- rhombohedral TiSiC2 (R3m), at 1.5 GPa: PBEsol on HSE06 bands + SOC hole mobility at 300 K averaged over x, y and z 52.71 cm²/(V s), hole mobility within the (001) plane at 300 K 36.13 cm²/(V s), out-of-plane (c-axis) hole mobility at 300 K 85.87 cm²/(V s)
- half-Heusler TiPtGe: PBEsol on HSE06 bands + SOC hole mobility at 300 K averaged over x, y and z 85.84 cm²/(V s), hole mobility along the stress direction at 300 K 85.84 cm²/(V s), average hole mobility perpendicular to the stress at 300 K 85.84 cm²/(V s)
- zinc-blende MgSe: PBEsol on HSE06 bands + SOC (remark: doubtful: a label or description may not fit the structure that was computed) hole mobility at 300 K averaged over x, y and z 15.26 cm²/(V s), mean μp within the strained plane at T = 300 K 15.26 cm²/(V s), hole mobility perpendicular to the strained plane at 300 K 15.26 cm²/(V s)
- cubic MgTiIrGa (F-43m), -1% [111] uniaxial strain: PBEsol on HSE06 bands + SOC hole mobility at 300 K averaged over x, y and z 89.63 cm²/(V s), hole mobility along the stress direction at 300 K 100.1 cm²/(V s), average hole mobility perpendicular to the stress at 300 K 84.38 cm²/(V s)